Calculated properties

## adsorbed N2O on a bare β-Ga2O3 (010) surface, coverage 0.73 per nm², intact
r2SCAN+rVV10 results
remark: the surface is metastable, as it has a lower form
deformation energy of the surface: 0.13 eV
deformation energy of the adsorbate: 0.03 eV
interaction energy of the deformed adsorbate and surface: -0.86 eV
nonlocal dispersion term of the adsorption energy: -0.17 eV
zero-point energy change on adsorption: 0.04 eV
highest harmonic wavenumber of the adsorbate: 2400 cm-1

## SiF4 on Ta-ended bare θ-TaN(0001), coverage 1.12 per nm², intact
r2SCAN+rVV10 results
remark: the surface is metastable, as it has a lower form; at best metastable, as a reacted form is lower in r2SCAN+rVV10
deformation energy of the surface: 0.19 eV
deformation energy of the adsorbate: 3.67 eV
interaction energy of the deformed adsorbate and surface: -5.09 eV
nonlocal dispersion term of the adsorption energy: -0.37 eV
zero-point energy change on adsorption: -0.02 eV
highest harmonic wavenumber of the adsorbate: 927 cm-1

## WF6 on clean In0.5Ga0.5As(110), coverage 0.69 per nm², intact
r2SCAN+rVV10 results
remark: the alloy is an ordered stand-in
deformation energy of the surface: 0.29 eV
deformation energy of the adsorbate: 1.46 eV
interaction energy of the deformed adsorbate and surface: -2.46 eV
nonlocal dispersion term of the adsorption energy: -0.36 eV

## BMe3 adsorbed on Ir(111), with a quarter layer of O in fcc hollows (2×2), coverage 0.98 per nm², intact
r2SCAN+rVV10 results
deformation energy of the surface: 0.04 eV
deformation energy of the adsorbate: 0.52 eV
interaction energy of the deformed adsorbate and surface: -1.24 eV
nonlocal dispersion term of the adsorption energy: -0.49 eV

## SiMe3(OMe) adsorbed on bare TiN(100), coverage 0.86 per nm², intact
r2SCAN+rVV10 results
deformation energy of the surface: 0.07 eV
deformation energy of the adsorbate: 0.14 eV
interaction energy of the deformed adsorbate and surface: -1.24 eV
nonlocal dispersion term of the adsorption energy: -0.53 eV

## tBuOH adsorbed on Ru(0001), with a quarter layer of O in hcp hollows (2×2), coverage 0.99 per nm², intact
r2SCAN+rVV10 results
deformation energy of the surface: 0.06 eV
deformation energy of the adsorbate: 0.06 eV
interaction energy of the deformed adsorbate and surface: -1.43 eV
nonlocal dispersion term of the adsorption energy: -0.47 eV

## Zr(NMe2)4 adsorbed on amorphous Al2O3 with 7.2 OH per nm², coverage 0.45 per nm², intact
r2SCAN+rVV10 results
remark: one small patch, and a learned potential made the glass; the surface is metastable, as it has a lower form; at best metastable, as a reacted form is lower in r2SCAN+rVV10
deformation energy of the surface: 1.02 eV
deformation energy of the adsorbate: 1.24 eV
interaction energy of the deformed adsorbate and surface: -4.38 eV
nonlocal dispersion term of the adsorption energy: -0.82 eV

## SiF4 on fully dehydroxylated α-quartz SiO2(0001), closed by siloxane bridges, coverage 0.70 per nm², intact
r2SCAN+rVV10 results
deformation energy of the surface: 0.00 eV
deformation energy of the adsorbate: 0.00 eV
interaction energy of the deformed adsorbate and surface: -0.28 eV
nonlocal dispersion term of the adsorption energy: -0.16 eV
zero-point energy change on adsorption: 0.01 eV
highest harmonic wavenumber of the adsorbate: 1025 cm-1

## CH2F2 adsorbed on the amorphous HfO2 surface carrying 6.7 OH per square nanometre, coverage 0.84 per nm², intact
r2SCAN+rVV10 results
remark: one small patch, and a learned potential made the glass
deformation energy of the surface: 0.08 eV
deformation energy of the adsorbate: 0.02 eV
interaction energy of the deformed adsorbate and surface: -0.78 eV
nonlocal dispersion term of the adsorption energy: -0.28 eV
zero-point energy change on adsorption: 0.04 eV
highest harmonic wavenumber of the adsorbate: 3164 cm-1

## O3 adsorbed on bare bixbyite In2O3(111), coverage 0.56 per nm², intact
r2SCAN+rVV10 results
remark: the program warned about an electronic state; at best metastable, as a reacted form is lower in r2SCAN+rVV10
deformation energy of the surface: 1.18 eV
deformation energy of the adsorbate: 0.42 eV
interaction energy of the deformed adsorbate and surface: -2.81 eV
nonlocal dispersion term of the adsorption energy: -0.23 eV
zero-point energy change on adsorption: 0.02 eV
highest harmonic wavenumber of the adsorbate: 1109 cm-1

## ZrCl4 adsorbed on bare Pd(111), coverage 0.95 per nm², intact
r2SCAN+rVV10 results
deformation energy of the surface: 0.05 eV
deformation energy of the adsorbate: 1.54 eV
interaction energy of the deformed adsorbate and surface: -3.98 eV
nonlocal dispersion term of the adsorption energy: -0.73 eV
zero-point energy change on adsorption: 0.01 eV
highest harmonic wavenumber of the adsorbate: 369 cm-1

## SiMe3(OH) adsorbed on bare RuAl(110), coverage 1.00 per nm², intact
r2SCAN+rVV10 results
deformation energy of the surface: 0.05 eV
deformation energy of the adsorbate: 0.05 eV
interaction energy of the deformed adsorbate and surface: -1.14 eV
nonlocal dispersion term of the adsorption energy: -0.40 eV

## AlMe2Cl adsorbed on bare Si0.5Ge0.5(100), with buckled dimers (p(2×2)), coverage 0.82 per nm², intact
r2SCAN+rVV10 results
remark: one random arrangement of the alloy; at best metastable, as a reacted form is lower in r2SCAN+rVV10
deformation energy of the surface: 0.41 eV
deformation energy of the adsorbate: 1.20 eV
interaction energy of the deformed adsorbate and surface: -3.44 eV
nonlocal dispersion term of the adsorption energy: -0.31 eV

## CH3 adsorbed on bare Ge(100), with buckled dimers (p(2×2)), coverage 0.78 per nm², intact
r2SCAN+rVV10 results
deformation energy of the surface: 0.67 eV
deformation energy of the adsorbate: 0.32 eV
interaction energy of the deformed adsorbate and surface: -3.43 eV
nonlocal dispersion term of the adsorption energy: -0.11 eV
zero-point energy change on adsorption: 0.17 eV
highest harmonic wavenumber of the adsorbate: 3132 cm-1

## CHF3 adsorbed on the Mo(110)(2×1)-O surface with O in threefold hollows at 1/2 ML, coverage 0.89 per nm², intact
r2SCAN+rVV10 results
deformation energy of the surface: 0.00 eV
deformation energy of the adsorbate: 0.01 eV
interaction energy of the deformed adsorbate and surface: -0.38 eV
nonlocal dispersion term of the adsorption energy: -0.21 eV
zero-point energy change on adsorption: 0.01 eV
highest harmonic wavenumber of the adsorbate: 3136 cm-1

## NH3 on an isolated h-BN monolayer (no support), coverage 0.74 per nm², intact
r2SCAN+rVV10 results
deformation energy of the surface: 0.00 eV
deformation energy of the adsorbate: 0.00 eV
interaction energy of the deformed adsorbate and surface: -0.15 eV
nonlocal dispersion term of the adsorption energy: -0.08 eV
zero-point energy change on adsorption: 0.03 eV
highest harmonic wavenumber of the adsorbate: 3587 cm-1

## Ru(EtCp)2 adsorbed on a free sheet of graphene, coverage 0.77 per nm², intact
r2SCAN+rVV10 results
deformation energy of the surface: 0.01 eV
deformation energy of the adsorbate: 0.02 eV
interaction energy of the deformed adsorbate and surface: -0.67 eV
nonlocal dispersion term of the adsorption energy: -0.50 eV

## CoCp(CO)2 adsorbed on bare rutile SnO2(110), coverage 0.78 per nm², intact
r2SCAN+rVV10 results
deformation energy of the surface: 1.72 eV
deformation energy of the adsorbate: 1.71 eV
interaction energy of the deformed adsorbate and surface: -5.23 eV
nonlocal dispersion term of the adsorption energy: -0.68 eV

## MgCp2 adsorbed on bare MgO(100), coverage 0.71 per nm², intact
r2SCAN+rVV10 results
deformation energy of the surface: 0.04 eV
deformation energy of the adsorbate: 0.00 eV
interaction energy of the deformed adsorbate and surface: -0.62 eV
nonlocal dispersion term of the adsorption energy: -0.32 eV

## AlMe2Cl adsorbed on AlN(0001), with OH on three in four of the top Al atoms and H2O on the rest, coverage 1.00 per nm², intact
r2SCAN+rVV10 results
remark: the slab has an unscreened polarization field; the surface is metastable, as it has a lower form
deformation energy of the surface: 0.88 eV
deformation energy of the adsorbate: 0.74 eV
interaction energy of the deformed adsorbate and surface: -3.40 eV
nonlocal dispersion term of the adsorption energy: -0.35 eV

## CH3COOH on the clean Cu(100) surface, coverage 0.99 per nm², intact
r2SCAN+rVV10 results
deformation energy of the surface: 0.04 eV
deformation energy of the adsorbate: 0.07 eV
interaction energy of the deformed adsorbate and surface: -0.89 eV
nonlocal dispersion term of the adsorption energy: -0.24 eV

## ZrCl4 adsorbed on a bare NiSi(010) slab, Pnma convention with the shortest lattice constant along b, coverage 0.89 per nm², intact
r2SCAN+rVV10 results
remark: the thin slab distorts; the surface is metastable, as it has a lower form; a bond of the surface opens
deformation energy of the surface: 0.74 eV
deformation energy of the adsorbate: 3.41 eV
interaction energy of the deformed adsorbate and surface: -6.63 eV
nonlocal dispersion term of the adsorption energy: -0.73 eV
zero-point energy change on adsorption: 0.03 eV
highest harmonic wavenumber of the adsorbate: 417 cm-1

## SiH2(NHtBu)2 adsorbed on β-Si3N4(0001) with 6.0 NH2 and 6.0 NH per nm², coverage 0.67 per nm², intact
r2SCAN+rVV10 results
deformation energy of the surface: 0.12 eV
deformation energy of the adsorbate: 0.13 eV
interaction energy of the deformed adsorbate and surface: -0.96 eV
nonlocal dispersion term of the adsorption energy: -0.50 eV

## acetic acid adsorbed on hydroxylated monoclinic ZrO2(-111), with 4.5 bridging OH per nm², coverage 0.75 per nm², intact
r2SCAN+rVV10 results
remark: at best metastable, as a reacted form is lower in r2SCAN+rVV10; a bond of the surface opens
deformation energy of the surface: 0.55 eV
deformation energy of the adsorbate: 0.53 eV
interaction energy of the deformed adsorbate and surface: -2.62 eV
nonlocal dispersion term of the adsorption energy: -0.25 eV